Task: estimate the mBJ result for aluminum monoxycarbide in R3̄m.
Answer: harmonic average of the effective mass of holes over crystal directions 0.700 mₑ